hexagonal Ta$_2$O$_2$N (P6$_3$/m) was studied in r2SCAN, where its magnetic moment equals 0.0 Bohr magnetons per atom.
tetragonal LiErO$_2$ was studied in HSE06 (remark: 4f moments left out), where its magnetic moment equals 0.0 Bohr magnetons per atom.
Within r2SCAN+U, orthorhombic LuCuO$_3$ (Pnma) is found to have a magnetic moment of 0.0 Bohr magnetons per atom.
Within r2SCAN, tetragonal Co$_5$Pd$_3$ (P4/mmm) (remark: the magnetic order is undecided) is found to have a magnetic moment of 1.3 Bohr magnetons per atom.
ZnCrTiSe3S (P4/nmm) was studied in r2SCAN+rVV10, where its magnetic moment equals 0.0 Bohr magnetons per atom.
Within r2SCAN, rhombohedral Fe$_2$Be$_{13}$B$_4$ (R$\bar{3}$m) is found to have a magnetic moment of 0.0 Bohr magnetons per atom.
Within r2SCAN, Ti6Cr6SnGe5 (P-6) is found to have a magnetic moment of 0.6 Bohr magnetons per atom.
Within r2SCAN+rVV10, Mn2GeSe5 (P-1) is found to have a magnetic moment of 0.0 Bohr magnetons per atom.
triclinic VMoCoAgZnSi (P1) was studied in r2SCAN (remark: the magnetic order is undecided), where its magnetic moment equals 0.0 Bohr magnetons per atom.
Within r2SCAN+U, tetragonal Ti$_2$VO$_6$ (P4$_2$/mnm) is found to have a magnetic moment of 0.0 Bohr magnetons per atom.
Ti4Cr2C5As (P63/mmc) was studied in r2SCAN, where its magnetic moment equals 0.0 Bohr magnetons per atom.
Ti2Ru2Si (P3m1) was studied in r2SCAN, where its magnetic moment equals 0.0 Bohr magnetons per atom.